DFT results

When SnSiO4 (I-4) is calculated with HSE06+BSE, the binding energy of the lowest direct exciton is 1.671 eV, the energy of the lowest bright exciton is 4.032 eV and the refractive index at 589 nm with excitons is 1.643.